formula & system & functional & remark & change in ionization potential relative to the bare film (from the bulk VBM, averaged over both surfaces) [eV] \\
\hline
free-standing (100) slab of tetragonal (P42/nmc) Hf0.5Zr0.5O2 with 8 cation layers & indexed on a 3.6 × 3.6 × 5.2 Å cell, Hf and Zr in alternate planes, with 1 × (O replaced by NH) on each face per 37 Å² cell & r2SCAN+rVV10 & not checked against measurements; the bare film is only metastable; it may have no barrier to the lower form; sensitive to the arrangement of H; only metastable & -0.64 \\